an O vacancy with added 2 H near the interface of amorphous ZrO2 on amorphous Al2O3, 0.1 Å into the amorphous Al2O3 from interface 1 by TASK (remark: one site in one model; one charge is only metastable; the glass itself may hold the carrier; the same calculation in HSE06 missed its lab check) → thermodynamic charge-state transition energy (-1/-2) measured from the valence band top of amorphous ZrO2 4.88 eV
O vacancy decorated with 2 H atoms near the amorphous ZrO2/amorphous SiO2 interface, d_int = 0.3 Å (in a-ZrO2, from interface #1) by TASK (remark: one site in one model; a metastable level in HSE06; the glass itself may hold the carrier; the passivant doesn't stay bonded at the defect; the defect moves or rebonds away from this site; a nearby site is lower; a lower state of another sort isn't counted; an unsure charge correction; the same calculation in HSE06 missed its lab check) → thermodynamic charge-state transition energy (+4/+3) measured from the valence band top of amorphous ZrO2 3.70 eV